First-principles data

hydroxylated (101) face of α-cristobalite SiO2 with 4.9 OH nm⁻² present as single silanols, band of the free O-H stretch of hydrogen-bonded OH2 bonded to La (one mode per cell) at the reacting site after the step La-O-H* + Hf(NMe2)4 → La-O-Hf(NMe2)3* + HNMe2 (earlier: LaCp3 binds at O-H and loses Cp as CpH, then H2O replaces the grafted group's Cp with OH, releasing CpH (twice)), computational cell 1.6 nm² in area / rev-vdW-DF2 (remark: other bonds also changed, which the equation doesn't show; the product may have lower forms) / d_avg of the bonds involved in the stretching mode: 0.971 Å